Simulation summary

r2SCAN+rVV10 run on clean Al(111), surface Al atom (bonded to 7 Al, and to O and C of the adsorbate; 0.3 Å above the adsorbate-free surface's top heavy atom) beside reacted CO2 (split into O (on Al) and CO (on Al)), adsorbed at an areal density of 0.91/nm² (remark: other products may be lower) finished: Al-Al bond length (min) = 2.82 Å, maximum Al–Al bond length = 3.01 Å, r(Al_surf–O_ads) = 1.84 Å, r(Al_surf–C_ads) = 2.04 Å